Calculated properties

Crystal & Space group & System & Method & Remark & Magnetization M [μ_B/atom] \\
\hline
hexagonal GaRuU & P$\bar{6}$2m & - & AM05 & - & 0.44 \\
orthorhombic Mn$_{3}$B$_{4}$ & Immm & - & PBEsol & - & 0.65 \\
orthorhombic VMg$_{2}$PN$_{4}$ & Fmm2 & - & HSE06 & - & 0.00 \\
FePtPdCo & I-4m2 & - & PBEsol & - & 1.38 \\
Rb2VBr2I4 & I4/mmm & - & r2SCAN & - & 0.11 \\
cubic Co$_{2}$VSi & Fm$\bar{3}$m & - & LDA & - & 0.47 \\
tetragonal FeCs$_{2}$BrF$_{6}$ & I4/mmm & uniaxially strained by +1.2% along [110] & HSE06 & - & 0.50 \\
triclinic C$_{14}$H$_{12}$CoN$_{2}$O$_{10}$ & P$\bar{1}$ & - & SCAN & doubtful: the run may have ended in a false, metastable or unconverged electronic or spin state & 0.03 \\
trigonal CrW$_{2}$Te$_{4}$Se$_{2}$ & P3m1 & - & BLYP & - & 0.23 \\
monoclinic Co$_{6}$PdPtSi$_{4}$ & Pm & - & r2SCAN & - & 0.39 \\
orthorhombic VTiO$_{4}$ & Pmn2$_{1}$ & - & HISS & - & 0.17 \\
tetragonal RuCaSr$_{2}$O$_{6}$ & I4/m & under biaxial strain of -2.4% in the (001) plane, other dimensions fixed & PBEsol & - & 0.20 \\
tetragonal Mn$_{2}$LuGe$_{2}$ & I4/mmm & - & LAK & - & 1.47 \\
orthorhombic Ir$_{2}$RbCs$_{3}$Cl$_{2}$Br$_{10}$ & Pmm2 & at p = 4 GPa & r2SCAN & - & 0.11 \\
orthorhombic CoPtFe$_{5}$Mn & Amm2 & at p = 7.5 GPa & PBEsol & - & 2.16 \\
orthorhombic NiPt$_{2}$Fe$_{8}$Mn & Pmm2 & - & PBEsol & doubtful & 1.28 \\